Calculated properties

* OsSi (osmium monosilicide) [Pm-3m], freestanding 1.1 nm thick membrane with (111) surface orientation, made, 13-layer slab, Si-terminated on both sides: PBEsol + non-self-consistent spin-orbit coupling on rescaled r2SCAN geometries N(E_F) 0.353 states/(eV atom)
* atomic oxygen (one atom) on freestanding 1L 1H-MoS2 with one vacancy in the top S sublayer: HSE06-D3(BJ) on r2SCAN+rVV10 geometries (remark: r2SCAN+rVV10 missed the one such barrier measured; bonds of the sheet break open; the guest pulls one of the sheet's atoms from its place; assumes that the spin changes freely; partly strain, at r2SCAN+rVV10's lattice constant) barrier for passage through the layer for an atom arriving from above, measured from where it lands 6.39 eV, below-to-above crossing barrier from the landing site 2.92 eV
* Si(100)-(2×1) with every dimer capped by one NH2 and one H, the NH2 groups aligned on one side of the row, surface Si atom (bonded to 3 Si, and to F of the adsorbate; 2.8 Å below the adsorbate-free surface's top heavy atom) beside reacted NF3 (split into N (on Si) and 3 × F (on Si)), 0.85 nm⁻² coverage: r2SCAN on r2SCAN+rVV10 geometries (remark: other products may be lower) ground-state Bader charge of Si 0.80 e, final-state partial charge on Si from Bader analysis, including the charge of the core hole -0.26 e
* Mo_N defect in a freestanding h-BN monolayer: dielectric-dependent range-separated hybrid r2SCAN charge state with the lowest formation energy at midgap E_F 0.00 e, maximum stable defect charge q_max 1 e, most negative stable charge state -1 e
* gaseous SnCl3(OPh), name: trichloro(phenoxo)tin: binary-encounter-Bethe (BEB) theory on Hartree-Fock orbitals with an ωB97M-V threshold (remark: this method missed its lab check) maximum total electron ionization cross section σ_max 24.7 Å²
* an O vacancy with added S near the interface of amorphous SiO2 on amorphous InGaZnO4, 1.3 Å into the amorphous InGaZnO4 from interface 1: HISS (remark: one site in one model; shallow levels aren't counted; the passivant doesn't stay bonded at the defect; includes a wider rearrangement of the stack; a more oxidized form may be more stable; its depth differs with its charge) stable charge state at the a-InGaZnO4 VBM 6 e
* amorphous indium gallium oxide with an atomic In:Ga ratio of 1:5, Ga atom (bonded to 4 O; 3.22 Å from the defect) at an O vacancy holding one H (charge +1; as H on metal; the missing O was bonded to 1 In and 2 Ga; nearest metals Ga at 1.6 Å, In at 2.3 Å, Ga at 2.7 Å, Ga at 2.9 Å and Ga at 3.2 Å): r2SCAN (remark: such values missed their lab check; a learned potential made the glass; includes a lasting rearrangement of the glass; the sign means little, as η is near 1) ⁷¹Ga NMR quadrupolar coupling parameter C_Q -17.5 MHz, EFG asymmetry parameter η 0.90
* bond scission of adsorbed ZnCl2 that gives ZnCl* and Cl* on tungsten (110): harmonic transition-state theory on RPBE//rev-vdW-DF2 (remark: no saddle was found on the path) log10 of the reactive sticking probability at 300 °C 0.0
* PtAl2 (platinum dialuminide) [Fm-3m], calcium diffusing by the vacancy mechanism, Al-site substitutional–vacancy pair, vacancy also on the Al site: RPBE on r2SCAN geometries (remark: not checked against measurements; activation energies built on it missed their lab check) migration barrier in all three dimensions 1.04 eV, energy of the highest solute–vacancy exchange transition state above the lowest-energy solute–vacancy pair 1.04 eV
* corundum (aluminum(III) oxide), substitutional hafnium on the aluminum site complexed with a missing aluminum atom, charge state +1, total spin 3/2, approximate point group C1: PBEsol on HSE06 geometries (remark: the ground state is unsure) summed spin population Σρ(Al) -0.02 electrons, summed spin population Σρ(Hf) 0.00 electrons, summed spin population Σρ(O) 3.02 electrons
* Al3 Ru2 [I4/mmm], freestanding NW (wire axis ∥ [100], D = 0.63 nm), 7 atoms per unit cell, composition Al4Ru3, T = 300 K, transport along the wire axis: r2SCAN (remark: not checked against measurements; magnetic here, unlike the bulk, perhaps spuriously; its moments gain little, and may vanish with more k-points) ballistic conductance at -0.2 eV relative to the Fermi level 5.69 G₀, ballistic conductance at -0.1 eV relative to the Fermi level 5.01 G₀, ballistic conductance at +0.1 eV relative to the Fermi level 3.23 G₀, ballistic conductance at +0.2 eV relative to the Fermi level 2.85 G₀
* a single Sb adatom at a close-packed step of V(110): transition-state theory on RPBE with PBEsol's prefactor (remark: the same calculation in r2SCAN+rVV10 missed its lab check on barriers; the program warned about an electronic state) interlayer mass-transport rate per path, hopping mechanism, downward, at 25 °C 8.2e-06 s⁻¹, interlayer mass-transport rate per path, hopping mechanism, downward, at 100 °C 0.026 s⁻¹, interlayer mass-transport rate per path, hopping mechanism, downward, at 250 °C 250 s⁻¹, interlayer mass-transport rate per path, hopping mechanism, downward, at 400 °C 41000 s⁻¹
* Nb2N (niobium subnitride) [P-31m], calcium diffusing by the vacancy mechanism, Nb-site substitutional–vacancy pair, vacancy also on the Nb site: PBEsol on r2SCAN geometries (remark: not checked against measurements; activation energies built on it missed their lab check) activation energy for migration within the (001) plane 3.62 eV, upper-bound activation energy for migration in three dimensions 3.85 eV, energy of the highest solute–vacancy exchange transition state above the lowest-energy solute–vacancy pair 1.85 eV
* a single S adatom on Ag(111): transition-state theory on RPBE with r2SCAN+rVV10's prefactor (remark: the same calculation in r2SCAN+rVV10 missed its lab check on barriers) hopping rate per path in the easiest direction at 25 °C 2.8e+09 s⁻¹, hopping rate per path in the easiest direction at 100 °C 1.2e+10 s⁻¹, hopping rate per path in the easiest direction at 250 °C 6.4e+10 s⁻¹, hopping rate per path in the easiest direction at 400 °C 1.6e+11 s⁻¹
* Al2SiO5/GaN(0001) interface with a nearby oxygen vacancy, interface 2: N-polar GaN (000-1) vs. amorphous Al2SiO5, site 1.1 Å inside the Al2SiO5, bonded to 2 Al + 1 Si: TASK (remark: one site in one model; a lower structure may be missing; the same calculation in HSE06 missed its lab check) +2/0 CTL relative to the GaN VBM 2.05 eV
* Si vacancy near the interface of HfO2/SiO2 on Si0.75Ge0.25(001) pseudomorphically strained to Si, depth 1.6 Å in Si0.75Ge0.25 from interface 4, the lower (001) Si0.75Ge0.25 face in contact with SiO2, bonded to 4 Si: HISS (remark: one site in one model; includes a wider rearrangement of the stack; not converged with the cell's size; the same calculation in HSE06 missed its lab check) 0/-1 CTL relative to the Si0.75Ge0.25 VBM 0.63 eV